## Ni4AgIn (#216), Co_Ni defect, 1 in 16
BEEF-vdW results
remark: doubtful: it includes the strain energy of another functional's geometry
substitution energy E_sub: 0.4 eV

## Ag2CO3 (P-6), Si substituting for C (site 1 of 3), 1 in 6
mBEEF results
remark: doubtful: it includes the strain energy of another functional's geometry
substitution energy E_sub: -2.2 eV

## 211 MAX phase Ta2AlC, Mg_Al defect, 1 in 8
MACE-MPA-0 (machine-learned potential) results
substitution energy E_sub: 1.3 eV

## Nb6MoCr (#139), Mn_Cr defect, 1 in 4
r²SCAN results
substitution energy E_sub: -0.3 eV

## Ga4Al3N5P2 (Cm), Ge substituting for Ga (site 3 of 4), 1 in 8
LDA results
remark: doubtful: it includes the strain energy of another functional's geometry
substitution energy E_sub: 1.8 eV

## In4GaBAs6 (#1), Si_B defect, 1 in 4
HSE results
remark: doubtful: it includes the strain energy of another functional's geometry
substitution energy E_sub: -1.2 eV

## 2H-tungsten disulphide (#194), Se_S defect, 1 in 16
BEEF-vdW results
substitution energy E_sub: 0.5 eV

## Ge5Si (#155), Sn_Si defect, 1 in 8
mBEEF results
remark: doubtful: it includes the strain energy of another functional's geometry
substitution energy E_sub: 0.4 eV

## ordered In0.5Al0.5P0.25Sb0.75 (#1), Bi_Sb defect (site 2 of 3), 1 in 12
PET-OMat-S (machine-learned potential) results
substitution energy E_sub: 0.5 eV

## NaAgCl6 (#2), Br_Cl defect (3-fold site), 1 in 24
HSE06+D3(BJ) results
substitution energy E_sub: 0.1 eV

## TaIr4Al5 (#123), In_Al defect (site 2 of 3), 1 in 20
MS-B86bl results
remark: doubtful: it includes the strain energy of another functional's geometry
substitution energy E_sub: 1.7 eV

## ordered PdSe0.5S1.5 (#4), Te_Se defect, 1 in 4
LDA results
remark: doubtful: it includes the strain energy of another functional's geometry
substitution energy E_sub: 0.2 eV

## rhombohedral arsenic(III) telluride, Ir_Te defect (6-fold site), 1 in 21
r2SCAN+D3(BJ) results
remark: doubtful
substitution energy E_sub: 1.0 eV

## hafnium triselenide (HfSe3) (#11), Cu_Se defect (site 1 of 3), 1 in 24
r²SCAN results
remark: doubtful: it includes the strain energy of another functional's geometry
substitution energy E_sub: 0.6 eV

## Cu3Au-type TiPt3, Cu_Ti defect, 1 in 8
r²SCAN results
remark: doubtful
substitution energy E_sub: 2.0 eV

## dimagnesium germanide (Mg2Ge) (#157), Zn_Mg defect (4-fold site), 1 in 18
r²SCAN results
substitution energy E_sub: 0.4 eV

## Zr3Pt5 (P4/mmm), Na substituting for Zr (14-fold site), 1 in 12
r²SCAN results
remark: doubtful
substitution energy E_sub: 2.9 eV

## HfTiSb (#129), In_Sb defect, 1 in 8
HSE results
remark: doubtful: it includes the strain energy of another functional's geometry
substitution energy E_sub: 1.3 eV

## TaCo2Al (Fm-3m), Hg substituting for Al, 1 in 8
PET-OMat-S (machine-learned potential) results
substitution energy E_sub: 2.3 eV

## anatase (TiO$_2$), K substitutional on Ti, 1 out of 10
r²SCAN results
substitution energy E_sub: 12.0 eV

## Zr2Ti2NbN5 (#166), W_Nb defect, 1 in 4
GGA-PBEsol results
substitution energy E_sub: 2.3 eV

## ordered Hg0.5Zn0.5S0.5Te0.5 (#3), Bi_Te defect (next to 1 Hg and 3 Zn), 1 in 6
MACE-MPA-0+D3(BJ) (machine-learned potential) results
substitution energy E_sub: 1.0 eV

## WMo4Ge10 (Fmmm), Si substituting for Ge (next to 5 Ge, 2 Mo and 3 W), 1 in 30
r²SCAN results
substitution energy E_sub: -0.5 eV

## Ga5Al2P3As4 (#1), Ge_Al defect (next to 4 As), 1 in 4
r²SCAN results
remark: doubtful
substitution energy E_sub: 2.1 eV